Calculated properties

As2Ba2Mn2O [C2/m, no. 12], neutral vacancy on the oxygen sublattice, 28-atom cell | r²SCAN | average nearest-neighbor outward relaxation at the defect site: -0.064 angstrom | largest displacement of a host atom: 0.102 angstrom
Ag9ZnIn2 [P4/mmm], neutral In-on-Ag antisite (site 3 of 4), 24-atom cell | r²SCAN | average nearest-neighbor outward relaxation at the defect site: 0.024 angstrom | largest displacement of a host atom: 0.039 angstrom
AgSc2Zr2 [I4/mmm, no. 139], neutral scandium-on-zirconium antisite, 25-atom cell | r²SCAN | average nearest-neighbor outward relaxation at the defect site: 0.029 angstrom | largest displacement of a host atom: 0.037 angstrom
MoN3Ta2 [P-62m, no. 189], neutral vacancy on the molybdenum sublattice, 36-atom cell | r²SCAN | average nearest-neighbor outward relaxation at the defect site: 0.050 angstrom | largest displacement of a host atom: 0.136 angstrom
CaLa3Te4 [P6_3/mmc, no. 194], neutral lanthanum-on-calcium antisite, 64-atom cell | r²SCAN | average nearest-neighbor outward relaxation at the defect site: 0.027 angstrom | largest displacement of a host atom: 0.032 angstrom
CuAl2Se4 [P-42m], neutral Al vacancy, 28-atom cell | r²SCAN | average nearest-neighbor outward relaxation at the defect site: -0.560 angstrom | largest displacement of a host atom: 0.838 angstrom
SiTaV [P-62m, no. 189], neutral vanadium-on-tantalum antisite, 27-atom cell | r²SCAN (remark: doubtful) | average nearest-neighbor outward relaxation at the defect site: -0.021 angstrom | largest displacement of a host atom: 0.046 angstrom
Al2C3Ta2Ti3 [R3m, no. 160], neutral vacancy on the titanium sublattice (site 2 of 3), 40-atom cell | r²SCAN | average nearest-neighbor outward relaxation at the defect site: 0.087 angstrom | largest displacement of a host atom: 0.089 angstrom
AuGa2Sc4Zn [R-3m, no. 166], neutral vacancy on the scandium sublattice (next to 3 Au, 4 Ga and 1 Zn), 32-atom cell | r²SCAN | average nearest-neighbor outward relaxation at the defect site: 0.021 angstrom | largest displacement of a host atom: 0.393 angstrom
Al2Bi2O7Sr [R32, no. 155], neutral vacancy on the oxygen sublattice (2-fold site), 48-atom cell | HSE | average nearest-neighbor outward relaxation at the defect site: -0.236 angstrom | largest displacement of a host atom: 0.236 angstrom
NNiOSc [Pmmm, no. 47], neutral vacancy on the nitrogen sublattice, 32-atom cell | GGA-PBEsol | average nearest-neighbor outward relaxation at the defect site: 0.031 angstrom | largest displacement of a host atom: 0.150 angstrom
Mo5N6W [R32, no. 155], neutral vacancy on the molybdenum sublattice (site 1 of 3), 48-atom cell | r²SCAN | average nearest-neighbor outward relaxation at the defect site: 0.045 angstrom | largest displacement of a host atom: 0.115 angstrom